Computed values

crystal, system, theory, remark, Fermi level above the monoclinic HfO2 VBM at which charge states +1 and 0 have equal formation energy [eV], Fermi level above the monoclinic HfO2 VBM at which charge states 0 and -1 have equal formation energy [eV]
interstitial H near the interface of monoclinic HfO2(001) on amorphous SiO2, "4.7 Å into the monoclinic HfO2 from interface 1, bonded to 1 O at charge +1, bonded to 3 Hf at charge -1", r²SCAN, "one site in one model; a metastable level in HSE06; the H stays a proton, with its electrons on the stack's own atoms; the same calculation in HSE06 missed its lab check", 4.48, 1.97